Calculated properties

| Formula | Space group | Theory | net magnetization [μB/atom] |
|---|---|---|---|
| MgAlTiS$_4$ | Imma | r2SCAN | 0.00 |
| C10H8AgN2O10V4 | P-1 | r2SCAN+rVV10 | 0.03 |
| CsAuUTe$_3$ | Cmcm | r2SCAN+rVV10 | 0.00 |
| C$_{20}$H$_{14}$CuN$_{10}$O$_{14}$S$_4$ | P$\bar{1}$ | r2SCAN+rVV10 | 0.02 |
| KNa$_2$PtO$_2$ | Pnnm | r2SCAN | 0.00 |
| KAgF3 | Pnma | r2SCAN | 0.00 |
| NaCu$_6$InO$_8$ | Pm$\bar{3}$ | r2SCAN+U | 0.00 |
| B2 MnNi | - | r2SCAN | 2.40 |
| CuMnTiS$_4$ | Imma | r2SCAN | 0.57 |
| Sc$_4$Cr$_2$In$_3$C$_3$ | C2/c | r2SCAN | 0.00 |
| CaGe$_2$VO$_7$ | C2 | r2SCAN+U | 0.09 |
| C$_{23}$H$_{24}$Cl$_2$CoN$_5$O$_2$P | P1 | r2SCAN+rVV10 | 0.05 |
| BiCo$_3$O$_8$ | P2$_1$ | r2SCAN+U | 0.00 |
| KCdVBr6 | C2/c | r2SCAN+U+rVV10 | 0.00 |
| TlRhVCl$_6$ | P312 | r2SCAN+U+rVV10 | 0.33 |
| Ba$_2$ZnUTe$_5$ | Cmc2$_1$ | r2SCAN+rVV10 | 0.00 |
| La$_2$NiAuN | P4/mmm | r2SCAN | 0.16 |
| CaCrAl$_{11}$ | C2/m | r2SCAN | 0.00 |
| LiCo(SO$_4$)(OH) | P2$_1$/c | r2SCAN+U | 0.00 |
| CuPS$_3$ | C2/m | r2SCAN+rVV10 | 0.18 |
| strontium hexahydroxocuprate(II) | P21/c, No. 14 | r2SCAN | 0.00 |
| Rb5Np2F12 | C2/m | r2SCAN | 0.37 |
| Ta$_6$MnRu$_5$ | Immm | r2SCAN | 0.00 |
| Ag$_5$Cr$_2$Cl$_{12}$ | C2/m | r2SCAN+U | 0.32 |
| Mg$_2$MnB$_6$ | Pbam | r2SCAN | 0.00 |
| RbNa$_2$PuBr$_6$ | R3 | r2SCAN+rVV10 | 0.50 |
| UCu$_4$Au | F$\bar{4}$3m | r2SCAN | 0.00 |
| YSc2Te | Cmcm | r2SCAN+rVV10 | 0.23 |
| Cs$_3$Nb$_2$OCl$_{10}$ | I4/mmm | r2SCAN+rVV10 | 0.06 |
| TlEuMo2O8 | P4/nnc | r2SCAN | 0.50 |
| LiPbMnO$_4$ | Imma | r2SCAN+U | 0.00 |
| Nb3PuK2O12 | R-3m, #166 | r2SCAN+U | 0.00 |